First-principles data

RbBeBr₂Cl (Cmc2₁, orthorhombic) was studied in PBEsol (remark: doubtful), where its directionally averaged hole effective mass (harmonic mean) equals 1.351 m_0.